Computed values

formula, case, theory, remark, quadrupole coupling C_Q of ²H [MHz], field-gradient asymmetry η
amorphous indium-gallium oxide (2:1 In:Ga), "H atom (neighbours In at 1.85 Å (which has 5 O), In at 1.92 Å (5 O); nearest O at 2.82 and 2.83 Å) at an O vacancy holding one H (charge -1; as H on metal; the missing O was bonded to 2 In and 1 Ga; nearest metals In at 1.9 Å, In at 2.0 Å, Ga at 2.8 Å, In at 3.4 Å and In at 3.4 Å)", LAK on r2SCAN geometries, "such values missed their lab check, which had only other elements; a learned potential made the glass; it may ionize in a larger cell; metals trap two of the electrons, and in HSE06 such forms are almost never as stable as charge +1; includes a lasting rearrangement of the glass", 0.069, 0.11
amorphous indium gallium zinc oxide with an atomic ratio of In:Ga:Zn = 2:1:3, "H atom (of a hydroxyl; nearest O at 0.986 and 1.89 Å; its O has Zn at 1.97 Å (which has 4 O), Zn at 1.97 Å (4 O), Zn at 2.10 Å (4 O)) at interstitial H (charge +1; as a hydroxyl; nearest metals Zn at 2.4 Å, Zn at 2.5 Å, Zn at 2.6 Å, Ga at 2.9 Å and Zn at 3.2 Å)", LAK on r2SCAN geometries, "such values missed their lab check, which had only other elements; a learned potential made the glass; includes a lasting rearrangement of the glass", 0.234, 0.02
Ga2O3 in the amorphous phase, "H atom (neighbours Ga at 1.53 Å (which has 3 O); nearest O at 2.65 and 2.73 Å) at an O vacancy holding one H (charge -1; as H on metal; the missing O was bonded to 3 Ga; nearest metals Ga at 1.9 Å, Ga at 1.9 Å, Ga at 2.0 Å, Ga at 2.6 Å and Ga at 3.2 Å)", r²SCAN, "such values missed their lab check, which had only other elements; a learned potential made the glass; metals trap two of the electrons", 0.090, 0.05
amorphous indium gallium zinc oxide with an atomic ratio of In:Ga:Zn = 5:1:3, "H atom (neighbours Zn at 1.66 Å (which has 3 O), In at 2.03 Å (5 O), In at 2.20 Å (5 O); nearest O at 2.76 and 2.79 Å) at an O vacancy holding one H (charge +1; as H on metal; the missing O was bonded to 2 In and 2 Zn; nearest metals Zn at 1.8 Å, In at 2.2 Å, In at 2.2 Å, Zn at 2.9 Å and Zn at 3.5 Å)", HSE06 on r2SCAN geometries, "such values missed their lab check, which had only other elements; a learned potential made the glass", 0.052, 0.66
In2O3 in the amorphous phase, "H atom (of a hydroxyl; nearest O at 0.981 and 1.74 Å; its O has In at 2.10 Å (which has 5 O), In at 2.27 Å (6 O)) at interstitial H (charge +1; as a hydroxyl; nearest metals In at 2.6 Å, In at 2.6 Å, In at 2.6 Å, In at 2.7 Å and In at 2.8 Å)", HSE06 on r2SCAN geometries, "such values missed their lab check, which had only other elements; a learned potential made the glass", 0.238, 0.05
amorphous In-Ga oxide (In:Ga = 1:1), "H atom (neighbours In at 1.77 Å (which has 5 O), In at 2.15 Å (6 O); nearest O at 2.54 and 2.58 Å) at interstitial H (charge -1; as H on metal; nearest metals In at 1.8 Å, In at 2.1 Å, Ga at 2.7 Å, In at 3.2 Å and Ga at 3.4 Å)", LAK on r2SCAN geometries, "such values missed their lab check, which had only other elements; a learned potential made the glass; usually not the lowest form at this charge; includes a lasting rearrangement of the glass", 0.059, 0.28
amorphous InGaZnO4 of low density (4.75 g/cm³), "H atom (of a hydroxyl; nearest O at 0.994 and 3.28 Å; its O has Ga at 1.91 Å (which has 4 O), Zn at 1.93 Å (3 O); H at 1.54 Å) at two interstitial H from a split H2 (charge 0; as one H on metal and a hydroxyl; the metals nearest to either H are Zn at 1.6 Å, Ga at 2.5 Å, Zn at 2.5 Å, Ga at 3.2 Å and In at 3.7 Å)", r²SCAN, "such values missed their lab check, which had only other elements; a learned potential made the glass", 0.219, 0.07
amorphous Ga-Zn oxide (Ga:Zn = 1:1), "H atom (neighbours Zn at 1.60 Å (which has 3 O), Zn at 1.82 Å (4 O); nearest O at 2.43 and 2.67 Å) at interstitial H (charge -1; as H on metal; nearest metals Zn at 1.6 Å, Zn at 1.8 Å, Ga at 2.9 Å, Zn at 3.2 Å and Zn at 3.3 Å)", HSE06 on r2SCAN geometries, "such values missed their lab check, which had only other elements; a learned potential made the glass; usually not the lowest form at this charge", 0.048, 0.72
amorphous indium-zinc oxide (2:1 In:Zn), "H atom (of a hydroxyl; nearest O at 0.979 and 2.22 Å; its O has Zn at 1.96 Å (which has 4 O), Zn at 2.06 Å (4 O), In at 2.24 Å (5 O)) at interstitial H (charge -1; as a hydroxyl; nearest metals Zn at 2.2 Å, In at 2.3 Å, In at 2.4 Å, In at 2.6 Å and Zn at 2.7 Å)", LAK on r2SCAN geometries, "such values missed their lab check, which had only other elements; a learned potential made the glass; it may ionize in a larger cell; metals trap two of the electrons, and in HSE06 such forms are almost never as stable as charge +1; includes a lasting rearrangement of the glass", 0.253, 0.09
amorphous indium-zinc oxide (5:1 In:Zn), "H atom (of a hydroxyl; nearest O at 0.982 and 1.69 Å; its O has In at 2.11 Å (which has 6 O), In at 2.25 Å (5 O), In at 2.26 Å (6 O)) at interstitial H (charge -1; as a hydroxyl; nearest metals Zn at 2.2 Å, In at 2.3 Å, In at 2.6 Å, In at 2.8 Å and In at 3.4 Å)", LAK on r2SCAN geometries, "such values missed their lab check, which had only other elements; a learned potential made the glass; it may ionize in a larger cell; metals trap two of the electrons, and in HSE06 such forms are almost never as stable as charge +1", 0.234, 0.04
amorphous indium gallium zinc oxide with an atomic ratio of In:Ga:Zn = 3:1:1, "H atom (of a hydroxyl; nearest O at 0.981 and 2.07 Å; its O has Zn at 2.10 Å (which has 3 O), In at 2.30 Å (6 O), In at 2.36 Å (6 O)) at interstitial H (charge -1; as a hydroxyl; nearest metals In at 2.6 Å, Zn at 2.8 Å, In at 2.8 Å, In at 2.9 Å and In at 3.0 Å)", HSE06 on r2SCAN geometries, "such values missed their lab check, which had only other elements; a learned potential made the glass; it may ionize in a larger cell; metals trap two of the electrons, and in HSE06 such forms are almost never as stable as charge +1; includes a lasting rearrangement of the glass", 0.253, 0.02
amorphous In-Ga-Zn oxide (In:Ga:Zn = 1:4:1), "H atom (neighbours Ga at 1.71 Å (which has 3 O), Ga at 1.80 Å (3 O); nearest O at 2.64 and 2.80 Å) at an O vacancy holding one H (charge +1; as H on metal; the missing O was bonded to 2 Ga and 1 Zn; nearest metals Ga at 1.9 Å, Ga at 1.9 Å, Zn at 2.3 Å, Zn at 3.6 Å and Zn at 3.7 Å)", LAK on r2SCAN geometries, "such values missed their lab check, which had only other elements; a learned potential made the glass", 0.074, 0.25
amorphous indium-gallium oxide (1:2 In:Ga), "H atom (neighbours Ga at 1.55 Å (which has 3 O); nearest O at 2.48 and 2.69 Å) at an O vacancy holding two H (charge 0; as two H on metals; the missing O was bonded to 3 Ga; nearest metals Ga at 1.9 Å, Ga at 2.3 Å, Ga at 2.7 Å, Ga at 3.0 Å and Ga at 3.3 Å)", HSE06 on r2SCAN geometries, "such values missed their lab check, which had only other elements; a learned potential made the glass; includes a lasting rearrangement of the glass", 0.080, 0.06